Simulation summary

Compound & Space group & Case & experiment & Functional & Remark & Result \\
\hline
VMoSSeTe₂ & P3m1, #156 & at 0.5 GPa & - & PBE+D3(BJ) & - & change in volume -1.006 % \\
Mn6SiSnC2 & P4/mmm & on the lattice of Mn6GaSnC2 & - & LDA (VWN) & - & density of states within about 0.2 eV of the Fermi level 0.743 states/eV per atom; spin polarisation near the Fermi level -35.72 %; largest spin moment on one atom 0.935 μB \\
ReNCl₄ & I4, #79 & - & - & r2SCAN+rVV10 & - & volume 22 Å³/atom \\
cubic BaTiO₃ & Pm-3m, #221 & ε_biax = +3% in the (001) plane, all other strains zero & unstrained BaTiO3 (Pm-3m): band gap = 3.41 eV (thermal gap from high-temperature equilibrium conductivity (above 600 C), conductivity minimum vs PO2) & HSE03 & - & calculated band gap 2.6 eV \\
LaRu2P2 & I4/mmm & - & - & DFT (PBE) & - & density of states within about 0.2 eV of the Fermi level 0.459 states/eV per atom \\
Pb2SSe & R-3m & - & - & DFT (PBEsol) & doubtful: it includes the strain energy of another functional's geometry & energy of formation -0.5 eV/atom \\
LuNbO₄ & P2₁, #4 & - & - & HSE06@PBE & - & calculated band gap 4.9 eV \\
In₄TeSeS₂ & P3m1, #156 & (0001) in-plane biaxial strain of +1% & - & hybrid DFT (HSE06) & - & calculated band gap 0.8 eV \\